Within DD-r2SCAN, a substitutional chromium impurity at the hafnium site in baddeleyite-type hafnium oxide (net spin 3 μB at charge -1 and 4 μB at charge -2) is found to have a mass-weighted atomic displacement between the relaxed -1 and -2 charge states of 5.92 amu^½ Å and a max. atomic displacement, -1/-2 of 0.62 Å.

A substitutional lithium impurity at the silicon site in alpha-quartz silica was studied in r²SCAN, where its number of unpaired electrons in the -3 charge state equals 0.0.

the saddle point for the gas-phase SiCl(CH$_3$)$_3$ + Al(CH$_3$)$_3$ → Si(CH$_3$)$_4$ + Al(CH$_3$)$_2$Cl ligand-exchange reaction (singlet path) was studied in ωB97X-D3(BJ), where its d(Si–Cl) of the breaking bond equals 2.44 Å, its MBO of the breaking Si–Cl bond equals 0.53, its d(Al–C) of the breaking bond equals 2.04 Å, its MBO of the breaking Al–C bond equals 0.73, its bond-forming Si···C distance equals 2.53 Å and its forming-bond Si-C Mayer BO equals 0.36.

Within binary-encounter-Bethe (BEB) theory on Hartree-Fock orbitals with an ωB97M-V threshold, gaseous W(C6H6)(CO)2 (name: (benzene)dicarbonyltungsten) (remark: not checked against measurements; Hartree-Fock's electronic state may differ from DFT's) is found to have a total electron ionization cross section at 8 eV of 0.791 Å², a total electron ionization cross section at 10 eV of 2.42 Å², a total electron ionization cross section at 12 eV of 3.89 Å², a total electron ionization cross section at 15 eV of 6.18 Å², a total electron ionization cross section at 20 eV of 10.5 Å² and a total electron ionization cross section at 30 eV of 17.4 Å².

the gas-phase dissociative electron attachment e⁻ + InMe(vinyl) → In(vinyl) + CH3⁻ was studied in ωB97M-V//ωB97X-D3(BJ) (remark: not checked against measurements), where its 0 K thermochemical threshold energy equals 1.04 eV.

An H atom (of a hydroxyl; nearest O at 0.991 and 1.74 Å; its O has Ga at 2.09 Å (which has 5 O), In at 2.11 Å (5 O), Zn at 2.23 Å (5 O)) at interstitial H (charge +1; as a hydroxyl; nearest metals In at 2.5 Å, Ga at 2.6 Å, Ga at 2.7 Å, Zn at 2.7 Å and In at 3.0 Å) in amorphous InGaZnO$_4$ was studied in HSE06 on r2SCAN geometries (remark: such values missed their lab check, which had only other elements; a learned potential made the glass), where its ²H quadrupole coupling C_Q (eQV_zz/h) equals 0.216 MHz and its electric field gradient asymmetry parameter equals 0.07.

Within r2SCAN+rVV10, an inhibitor layer of methanesulfonic acid (bound by MeSO3H → CH3SO3* + ½ H2) on clean Cu(111) (1.48 nm² cell, 0.7 molecules per nm²) is found to have an A$_{vdW}$/A$_{surface}$, with A$_{vdW}$ the area covered by the molecules' van der Waals spheres of 0.14, a maximum opening diameter of 9.7 Å and a mean top-atom height of the adsorbed molecules above the surface of 4.7 Å.

Within r2SCAN+rVV10 on rescaled rev-vdW-DF2 geometries, O in place of one Pt atom 2.3 Å below the Pt(111) surface (O relaxes off the site) (remark: the same calculation in rev-vdW-DF2 missed its lab check on pure metals; metastable, as the impurity lies over 1 eV lower away from the site) is found to have a formation energy of substitutional O on the Pt site relative to H$_2$O(g) − H$_2$(g) and Pt(s) of 3.26 eV and an energy of the impurity at this site relative to the same kind of site 4.6 Å deep (negative means more stable here) of -0.09 eV.

Within rev-vdW-DF2, the transition state for diffusion of O into the Ir(111) surface (the most weakly bound atom of an adsorbed layer of 10.3 O atoms/nm² (6 per cell), with the others left on the surface, between its most stable site up to 2.15 Å deep and that 2.15 to 4.3 Å deep) is found to have a lower frequency of the two O modes orthogonal to the reaction coordinate in a rigid host of 473 cm⁻¹ and a higher frequency of the two O modes orthogonal to the reaction coordinate in a rigid host of 713 cm⁻¹.

Within PBEsol (partly with r2SCAN force constants) + T-matrix and Boltzmann transport, a substitutional palladium impurity at the carbon site in 4H-silicon carbide (4H polytype, hexagonal (h) C site, charge +2, no free-carrier scattering, 1e20 defects/cm³, averaged over directions) (remark: the same calculation in r2SCAN missed its lab check on dopants that give free carriers; the defect's scattering is probably a little low; from a small supercell, whose images affect the defect strongly) is found to have a lattice thermal conductivity κ$_L$ at 300 K for a boundary mean free path of 20 nm of 24.5 W m⁻¹ K⁻¹, a lattice thermal conductivity κ$_L$ at 300 K for a boundary mean free path of 100 nm of 54.3 W m⁻¹ K⁻¹ and a lattice thermal conductivity κ$_L$ at 300 K for a boundary mean free path of 1000 nm of 98.0 W m⁻¹ K⁻¹.

Within ωB97M-V/SMD//B3LYP-D4, the second transition state in the aqueous cleavage of the Si-H bond of Si(OSiH3)3-H (a cluster model of silicon's native oxide) by HF with H3O⁺ (3 further explicit waters, etchant at 1 mol/L, its parts already together, associative path; at this point: Si-H breaks and H transfer) is found to have a Wiberg bond index (WBI) for the Si-H bond to the departing group of 0.38, an intrinsic atomic orbital partial charge on the central silicon atom of 1.81 e and an IAO partial charge of the leaving hydrogen atom of -0.23 e.

the formation of the CH$_2$⁺/S⁻ ion pair in electron collisions with free H$_2$CS molecules was studied in B2GP-PLYP-D3(BJ)//ωB97X-D3(BJ) (remark: not checked against measurements), where its 0 K thermochemical threshold energy equals 13.72 eV.

Within HISS + transition-state theory with a kT/h prefactor, a trivalent silicon defect bonded to three Si atoms near the interface of HfO$_2$/SiO$_2$ on Si(001) (0.6 Å into the Si from interface 4, the lower (001) face of Si against SiO2, total charge 0, reaction: Si• + NH3 → Si-NH2 + H) (remark: one path at one site in one model; the bonds that change differ from those named; the released atom ends up bonded, not free; not checked against measurements) is found to have an order of magnitude, log10(k/s⁻¹), of the forward rate with zero-point vibrational energy correction at 125 °C of -3.9 and an order of magnitude, log10(k/s⁻¹), of the forward rate with zero-point vibrational energy correction at 400 °C of 3.2.

An O atom (bonded to 2 In, 1 Ga and 1 Zn at 1.96 to 2.14 Å) in non-crystalline In–Ga–Zn oxide with [In]:[Ga]:[Zn] = 4:2:3 (defect-free, quenched sample 6) was studied in r²SCAN (remark: such values missed their lab check; a learned potential made the glass), where its ¹⁷O quadrupolar coupling constant C_Q equals 1.82 MHz and its electric field gradient asymmetry parameter equals 0.47.

a single gas-phase pair of neutral H and Co atoms (lowest electronic state found) was studied in scalar-relativistic r2SCAN, where its relative energy E$_{rel}$ of the second-lowest vs. the lowest electronic configuration found at 0.5 Å equals 0.20 eV, its relative energy E$_{rel}$ of the second-lowest vs. the lowest electronic configuration found at 0.6 Å equals 0.21 eV, its relative energy E$_{rel}$ of the second-lowest vs. the lowest electronic configuration found at 0.7 Å equals 0.10 eV, its relative energy E$_{rel}$ of the second-lowest vs. the lowest electronic configuration found at 0.8 Å equals 0.07 eV, its relative energy E$_{rel}$ of the second-lowest vs. the lowest electronic configuration found at 0.9 Å equals 0.02 eV and its relative energy E$_{rel}$ of the second-lowest vs. the lowest electronic configuration found at 1 Å equals 0.05 eV.

Within r2SCAN+rVV10 on rev-vdW-DF2 geometries, an ordered monolayer of the thiol C2H6S (R-SH → RS* + H*, R = ethyl, H* on a surface anion) on bare anatase TiO$_2$(101) slab (2.58 molecules per nm², 1 per cell) (remark: this kind of calculation missed its lab check; such changes were mostly too negative; protons moved, so the layer isn't quite the equation's product) is found to have a ΔWF upon coating (vacuum-level offset, band bending not included) of -1.35 eV.

Within r²SCAN, HfO$_2$ (Pca2₁) doped with Si at 6.25% of the cation sublattice ((001) film at -3% biaxial strain, one quasi-random Hf30Si2O64 cell, single domain, axis 1 the long one and 3 along the polarization as counted from fluorite) (remark: not checked against measurements) is found to have an elastic stiffness constant C$_{11}$ of 460 GPa, an elastic stiffness constant C$_{22}$ of 388 GPa, an elastic stiffness constant C$_{33}$ of 381 GPa, an elastic stiffness constant C$_{23}$ of 161 GPa, an elastic stiffness constant C$_{13}$ of 136 GPa and an elastic stiffness constant C$_{12}$ of 203 GPa.

Within HSE06 on r2SCAN geometries, a Zn atom (bonded to 4 O; 2.83 Å from the defect) at an O vacancy (charge +2; the missing O was bonded to 1 In, 1 Ga and 2 Zn; nearest metals In at 2.4 Å, Zn at 2.5 Å, Zn at 2.8 Å, Ga at 3.0 Å and Ga at 3.3 Å) in amorphous In-Ga-Zn oxide (In:Ga:Zn = 1:3:2) (remark: such values missed their lab check; a learned potential made the glass) is found to have a ⁶⁷Zn C_Q of 25.9 MHz.

Within PBE0-D3(BJ)//ωB97X-D3(BJ), the HfF + H⁻ channel of DEA to gaseous HfHF (remark: not checked against measurements) is found to have a 0 K thermochemical threshold energy of 2.07 eV.

A Zn atom (bonded to 5 O; 3.98 Å from the defect) at an O vacancy holding one H (charge +1; as H on metal; the missing O was bonded to 4 Zn; nearest metals Zn at 1.8 Å, Zn at 2.0 Å, Zn at 2.5 Å, Zn at 3.0 Å and Ga at 3.0 Å) in amorphous Ga-Zn-O with Ga:Zn = 1:2 was studied in LAK on r2SCAN geometries (remark: such values missed their lab check; a learned potential made the glass), where its ⁶⁷Zn C_Q equals 28.6 MHz.

the gas-phase dissociative ionization e⁻ + SiF(SH) → SiF⁺ + SH + 2 e⁻ was studied in B2GP-PLYP-D3(BJ)//ωB97X-D3(BJ) (remark: not checked against measurements), where its 0 K thermochemical threshold energy equals 11.02 eV.

Within r2SCAN+rVV10, InMe3 adsorbed on Si(100)-(2×1), with one Cl on each dimer atom (coverage 0.85 per nm², intact) (remark: at best metastable, as a reacted form is lower in r2SCAN+rVV10) is found to have a net charge of the adsorbed species by Bader partitioning of 0.00 e and an adsorption-induced vacuum level shift of 0.13 eV.

the reaction SiCl2SiCl3* → SiCl3* + SiCl2* on Si-terminated TiSi(210) (axes b < c < a) was studied in harmonic transition-state theory on r2SCAN+rVV10//rev-vdW-DF2 (remark: the same calculation in rev-vdW-DF2 missed its lab check on barriers; an earlier saddle may be higher), where its log10 k$_{fwd}$ (s⁻¹) at 200 °C equals 5.8, its log10 k$_{fwd}$ (s⁻¹) at 300 °C equals 6.9, its log10 k$_{fwd}$ (s⁻¹) at 400 °C equals 7.7 and its log10 of the reverse rate constant in s⁻¹ at 300 °C, per site at unit coverages equals 3.1.

Within r2SCAN ΔSCF on r2SCAN+rVV10 geometries, a C atom (in CH3Ga; bonded to 3 H and Ga) of reacted GaMe3 (split into CH3Ga (on O) and 2 × CH3 (on Al)) on bare α-Al2O3(0001) (coverage 0.73 per nm²) (remark: its lab check passed, but had no case like this; other products may be lower) is found to have a C 1s core ionization energy (relative to the vacuum level of the surface with no adsorbate, calibrated using one experimental peak) of 289.11 eV.